| Crystal | System | Method | Remark | Result |
|---|---|---|---|---|
| initially clean NiSi(010) (Pnma setting, b the shortest axis) after adsorption of 7.1 S/nm² | reaction H2S(g) → S(surface) + H2(g), A = 1.13 nm² per surface cell | RPBE//r²SCAN+rVV10 | not checked against measurements; a rebuilt layer, which a real surface needn't reach; the starting surface has a lower form | mean energy of reaction for building up this coverage from zero -1.09 eV |
| F-covered GaAs(110) at a coverage of 5.9 F atoms/nm², starting from the clean surface | reaction F(g) → F(surface), A = 1.35 nm² per surface cell | r²SCAN+rVV10 | this method missed its lab check on metals; a rebuilt layer, which a real surface needn't reach | mean energy of reaction for building up this coverage from zero -4.47 eV |
| F-substituted OH/Si(111) (one OH atop each outermost Si, 7.8 OH per nm² replaced) | reaction OH(surface) + 1/2 F2(g) → F(surface) + 1/2 O2(g) + 1/2 H2(g), A = 1.15 nm² per surface cell | r²SCAN+rVV10 | this method missed its lab check on metals | mean energy of reaction for building up this coverage from zero -0.63 eV |
| 4H-SiC(000-1)–H (one H per topmost C) after Cl substitution at 6.1 sites per nm² | reaction H(surface) + HCl(g) → Cl(surface) + H2(g), A = 0.98 nm² per surface cell | rev-vdW-DF2//r²SCAN+rVV10 | r2SCAN+rVV10 missed its lab check on metals; on the hexagonally stacked one of this polytype's two terraces | mean energy of reaction for building up this coverage from zero 0.81 eV; mean energy change of the reaction on going from 3.1 nm⁻² to this coverage 1.03 eV |
| H/Rh(100) with 27.9 H atoms nm⁻² adsorbed on the originally clean surface | reaction H(g) → H(surface), A = 1.15 nm² per surface cell | RPBE//r²SCAN+rVV10 | r2SCAN+rVV10 missed its lab check; r2SCAN+rVV10's magnetism here may be an artefact | mean energy of reaction for building up this coverage from zero -2.48 eV |
| Ge(100)-(2×1):H (one H on each dimer atom) with 1.6 H per nm² replaced by F | reaction H(surface) + HF(g) → F(surface) + H2(g), A = 1.28 nm² per surface cell | r²SCAN+rVV10 | this method missed its lab check on metals | mean energy of reaction for building up this coverage from zero -0.39 eV; mean energy change of the reaction on going from 0.8 nm⁻² to this coverage -0.38 eV |
| GaN(10-10), with one F on each top Ga and one H on each top N, after replacing 3.0 N per nm² by 3 F each | reaction N(surface) + 3/2 F2(g) → 3 F(surface) + 1/2 N2(g), 0.99 nm² cell | HSE06//r²SCAN+rVV10 | not checked against measurements; a rebuilt layer, which a real surface needn't reach | mean energy of reaction for building up this coverage from zero -8.71 eV |
| N/Nb(110) with 4.3 N atoms nm⁻² adsorbed on the originally clean surface | reaction 1/2 N2(g) → N(surface), A = 0.92 nm² per surface cell | RPBE//r²SCAN+rVV10 | r2SCAN+rVV10 missed its lab check | mean energy of reaction for building up this coverage from zero -2.21 eV; mean energy change of the reaction on going from 3.3 nm⁻² to this coverage -2.08 eV |
| initially bare β-Si3N4(10-10), after replacing 0.8 N per nm² by 3 Br each | reaction N(surface) + 3/2 Br2(g) → 3 Br(surface) + 1/2 N2(g), 1.32 nm² cell | rev-vdW-DF2//r²SCAN+rVV10 | not checked against measurements; a rebuilt layer, which a real surface needn't reach | mean energy of reaction for building up this coverage from zero -7.53 eV |
| rearranged configuration of the OH-covered amorphous Al<sub>2</sub>O<sub>3</sub> surface after exchange of 5.4 OH groups per nm² for Cl | reaction OH(surface) + HCl(g) → Cl(surface) + H2O(g), A = 1.11 nm² per surface cell | HSE06//r²SCAN+rVV10 | not checked against measurements; a rebuilt layer, which a real surface needn't reach; one patch of a glass that a learned potential made | mean energy change of the reaction on going from 3.6 nm⁻² to this coverage 0.37 eV |
| S/Au(100) with 3.0 S atoms nm⁻² adsorbed on the originally clean surface | reaction H2S(g) → S(surface) + H2(g), A = 1.34 nm² per surface cell | RPBE//r²SCAN+rVV10 | r2SCAN+rVV10 missed its lab check | mean energy of reaction for building up this coverage from zero -0.08 eV |
| initially bare W(110), after adsorbing 14.2 S per nm² | reaction 1/2 S2(g) → S(surface), 0.85 nm² cell | rev-vdW-DF2//r²SCAN+rVV10 | r2SCAN+rVV10 missed its lab check; a rebuilt layer, which a real surface needn't reach | mean energy of reaction for building up this coverage from zero -2.54 eV; mean energy change of the reaction on going from 10.6 nm⁻² to this coverage -0.60 eV |
| fluorinated m-ZrO<sub>2</sub>(001) (7.5 bridging F nm⁻²) after exchange of 1.9 O nm⁻² for 2 F apiece | reaction O(surface) + F2(g) → 2 F(surface) + 1/2 O2(g), A = 1.07 nm² per surface cell | RPBE//r²SCAN+rVV10 | not checked against measurements; a rebuilt layer, which a real surface needn't reach | mean energy of reaction for building up this coverage from zero -4.28 eV |
| initially bare diamond(100), with symmetric dimers (2×1), after adsorbing 7.9 Cl per nm² | reaction HCl(g) → Cl(surface) + 1/2 H2(g), 1.01 nm² cell | rev-vdW-DF2//r²SCAN+rVV10 | r2SCAN+rVV10 missed its lab check on metals; r2SCAN+rVV10's magnetism here may be an artefact | mean energy of reaction for building up this coverage from zero -1.17 eV |
| initially bare Pd(100), after adsorbing 13.2 Cl per nm² | reaction Cl(g) → Cl(surface), 1.21 nm² cell | rev-vdW-DF2//r²SCAN+rVV10 | r2SCAN+rVV10 missed its lab check; a rebuilt layer, which a real surface needn't reach; its electronic state is in doubt; r2SCAN+rVV10's magnetism here may be an artefact | mean energy of reaction for building up this coverage from zero -2.66 eV |
| S/Ag(111) with 13.9 S atoms nm⁻² adsorbed on the originally clean surface | reaction 1/2 S2(g) → S(surface), A = 0.86 nm² per surface cell | rev-vdW-DF2//r²SCAN+rVV10 | r2SCAN+rVV10 missed its lab check; a rebuilt layer, which a real surface needn't reach | mean energy of reaction for building up this coverage from zero -0.96 eV; mean energy change of the reaction on going from 10.4 nm⁻² to this coverage -0.63 eV |